First-principles data

[r2SCAN meta-GGA] beta-Ga2O3 (space group C2/m), Bi on Ga's site, on the Ga site with 6 O neighbours at a mean 2.00 Å, net spin 0 μB at charge +2 and 1 μB at charge +1: mass-weighted structural difference ΔQ = (Σ mi ΔR_i²)^½ between charge states +2 and +1 = 2.10 amu^½ Å, maximum atomic displacement between charge states +2 and +1 = 0.15 Å
[HSE06 hybrid DFT] missing O atom near the interface of noncrystalline SiO₂ with the β-Ga₂O₃(-201) surface, 3.1 Å into the amorphous SiO2 from interface 2, at a site bonded to 2 Si (remark: one site in one model; a metastable level; not converged with the cell's size; this method missed its lab check; includes rebonding): mass-weighted atomic displacement on charge capture or emission, ΔQ (+1/0) = 17.2 amu^½ Å
[HSE06 hybrid DFT] an Al vacancy near the interface of Si3N4 on the polar faces of Al0.25Ga0.75N, 5.8 Å into the Al0.25Ga0.75N from interface 1, the metal face, (0001), of Al0.25Ga0.75N against Si3N4, at a site bonded to 4 N (remark: one site in one model; the defect moves or rebonds away from this site; this method missed its lab check; includes rebonding): mass-weighted atomic displacement on charge capture or emission, ΔQ (+3/0) = 11.4 amu^½ Å
[HSE06 hybrid DFT] monoclinic ZrO2 (space group P21/c), interstitial N, net spin 0 μB at charge -1 and 1 μB at charge -2 (remark: one charge is never the lowest (negative U)): mass-weighted structural difference ΔQ = (Σ mi ΔR_i²)^½ between charge states -1 and -2 = 7.21 amu^½ Å, maximum atomic displacement between charge states -1 and -2 = 1.21 Å
[HSE06 hybrid DFT] a-La₂O₃/a-SiO₂ interface with a nearby oxygen vacancy, 0.1 Å into the amorphous SiO2 from interface 2, at a site bonded to 2 La + 1 Si (remark: one site in one model; a nearby site is lower; a lower state of another sort isn't counted; includes a wider rearrangement of the stack; not converged with the cell's size; this method missed its lab check; includes rebonding): mass-weighted atomic displacement on charge capture or emission, ΔQ (+2/0) = 34.2 amu^½ Å
[DD-r2SCAN] cubic diamond (carbon), substitutional Au atom (Au_C), net spin 3 μB at charge 0 and 2 μB at charge -1: mass-weighted structural difference ΔQ = (Σ mi ΔR_i²)^½ between charge states 0 and -1 = 1.37 amu^½ Å, maximum atomic displacement between charge states 0 and -1 = 0.09 Å
[DD-r2SCAN] cubic indium oxide, Na replacing In (Na_In), on the In site with 6 O neighbours at a mean 2.19 Å, net spin 1 μB at charge +1 and 0 μB at charge 0 (remark: the same atoms are lower as another defect): mass-weighted structural difference ΔQ = (Σ mi ΔR_i²)^½ between charge states +1 and 0 = 3.06 amu^½ Å, maximum atomic displacement between charge states +1 and 0 = 0.19 Å
[HSE06 hybrid DFT] beta-Si3N4 (space group P63/m), P on Si's site next to P on Si's site, net spin 1 μB at charge -1 and 0 μB at charge -2 (remark: it has rearranged away from the named sites; one charge is never the lowest (negative U)): mass-weighted structural difference ΔQ = (Σ mi ΔR_i²)^½ between charge states -1 and -2 = 2.16 amu^½ Å, maximum atomic displacement between charge states -1 and -2 = 0.26 Å